We ran r²SCAN on HSE06 geometries on the C–S complex (C_N–S_N) in BN (boron nitride) (space group F-43m) (charge +1, spin 1/2, about Cs symmetry, nucleus: S with 4 B at 1.79 to 1.81 Å, part of the defect, 2.5 Å from the atom with the most spin) (remark: the isotropic part lacks core polarization) and found that its isotropic ³³S hyperfine constant is 29.7 MHz and its uniaxial hyperfine constant (A∥ − a)/2 of sulfur-33 is 12.1 MHz.
When O on P's site next to S on P's site in zinc-blende InP (space group F-43m) (charge +1, spin 1/2, about Cs symmetry, nucleus: S with 4 In at 2.63 to 2.72 Å, part of the defect, 2.72 Å from the atom with the most spin) is calculated with PBEsol on HSE06 geometries (remark: this charge is never the stable one; the isotropic part lacks core polarization), the isotropic ³³S hyperfine constant is 12.3 MHz and the uniaxial hyperfine constant (A∥ − a)/2 of sulfur-33 is 1.93 MHz.